ordered BaGaTa0.5Nb0.5O5 (No. 2) | HSE06 (remark: doubtful: it includes the strain energy of another functional's geometry) | ΔH_mix relative to BaGaTaO5 (C2/c) and BaGaNbO5 (C2/c): 1.991 meV atom⁻¹